First-principles data

A C atom (bonded to N and 3 C; one of 2 alike) of intact adsorbed SiH2(NHtBu)2 on clean (100) facet of the cubic polymorph of TaN (distorted structure) (coverage 0.65 per nm²) was studied in RPBE ΔSCF on r²SCAN+rVV10 geometries (remark: its lab check passed, but had no case like this; the thin slab distorts; the surface is metastable, as it has a lower form; the slab is probably too thin, so it may be 0.4 eV off; the hole is probably overscreened in this small cell), where its C 1s binding energy (referenced to the Fermi level, calibrated to one measured line) equals 287.55 eV.
Within rev-vdW-DF2, an ordered monolayer of the carboxylic acid C13H26O2 (R-COOH → RCOO* + ½ H2, R = dodecyl) on bare Ti(0001) substrate (5.39 molecules per nm², 2 per cell) (remark: this kind of calculation missed its lab check; r2SCAN+rVV10's magnetism here may be an artefact; such tilts were far too large; a carboxylate has bent over, and binds through its carbon too; without spin, though the layer may be magnetic) is found to have a mean tilt angle θ of the tails relative to the surface normal of 28 °.
A surface Hf atom (bonded to 5 O and F, and to Ru of the adsorbate; 3.3 Å below the adsorbate-free surface's top heavy atom) beside intact adsorbed RuCp2 on amorphous HfO2 with 6.7 F atoms/nm² (coverage 0.84 per nm²) was studied in r²SCAN on r²SCAN+rVV10 geometries (remark: one small patch, and a learned potential made the glass; the surface is metastable, as it has a lower form), where its ground-state q_Bader(Hf) equals 2.61 e and its Bader charge of Hf with the core hole (hole charge included) equals 2.69 e.
The S_N defect in 2H-AlN (charge 0, spin 1/2, about Cs symmetry, nucleus: N with 4 Al at 1.88 to 1.89 Å, 1.89 Å from the atom with the most spin) was studied in HSE, where its net p-electron spin within the atom's projector augmented-wave sphere equals 0.014 electrons.